{"compound": "ordered Ga0.25Al0.75N (010)", "space_group": "Cm, monoclinic", "system": "slab thickness = 7.8 Å", "method": "MACE-MPA-0 (machine-learned potential)", "γ_surf [J/m2]": 2.0}
{"compound": "CsZnBAsPO8", "space_group": "P1", "method": "MACE-MPA-0 (machine-learned potential)", "volume per atom [Å3/atom]": 16}
{"compound": "HfZr2MoB8", "space_group": "Pmmm, orthorhombic", "system": "neutral v_B (site 1 of 2), supercell size: 24 atoms, reference: pure elements", "method": "SevenNet-l3i5 (machine-learned potential)", "E_f [eV]": 1.5}
{"compound": "delafossite copper(I) gallium oxide (11-20)", "system": "slab thickness = 8.9 Å", "method": "B3LYP+D3(BJ)", "ionization potential [eV]": 5.7}
{"compound": "wurtzite aluminium antimonide (11-20)", "system": "slab thickness = 13.1 Å", "measured": "AlSb (F-43m): ionisation energy = 5.2 eV", "method": "DFT-PBEsol", "ionization potential [eV]": 4.9}
{"compound": "1T-ZrTe2", "space_group": "P-3m1", "system": "Sb substituting for Te, 1 in 18", "method": "r2SCAN+D3(BJ)", "unit-cell parameter a [Å]": 3.979, "lattice parameter c [Å]": 6.658, "avg. dopant–NN distance (3 neighbors) [Å]": 2.886, "ΔV/V (per-atom volumes) [%]": -1.200}
{"compound": "MgSn2Br6", "space_group": "P-31m", "method": "DFT-PBEsol", "volume per atom [Å3/atom]": 31}
{"compound": "ordered K0.5Na0.5I", "space_group": "R-3m, rhombohedral", "method": "DFT-PBEsol", "computed E_gap [eV]": 3.7}